According to rev-vdW-DF2, AuNCO (space group #6) has a mean atomic volume of 14.5 Å^3/atom.
At the r2SCAN+rVV10 level, Cs2CoSeSF (space group #8) shows a mean atomic volume of 22.8 Å^3/atom.
According to SevenNet-0 (machine-learned potential), In2Pb7 (space group #162) has a mean atomic volume of 31.1 Å^3/atom.
According to PBEsol, WMo2 (space group P-1) (at 10 GPa) has a mean atomic volume of 15.0 Å^3/atom.